Calculated properties

* ruthenium (Ru) (Fm-3m), fully relaxed (111)[11-2] shear deformation: r²SCAN shear modulus (at small strain) 153 GPa
* aluminum nitride (AlN) (F-43m), fully relaxed (111)[-1-12] shear deformation: r²SCAN shear modulus (at small strain) 93 GPa
* ruthenium monosilicide (RuSi) (Pm-3m), fully relaxed (112)[11-1] shear deformation: r²SCAN shear modulus (at small strain) 128 GPa
* sodium chloride (NaCl) (Fm-3m), fully relaxed (111)[11-2] shear deformation: r²SCAN shear modulus (at small strain) 19.5 GPa
* antimony telluride (Sb2Te3) (R-3m), tetradymite structure, shear on the (0001) plane in the [1-100] direction, all other stress components relaxed: r²SCAN+rVV10 shear modulus (at small strain) 16.4 GPa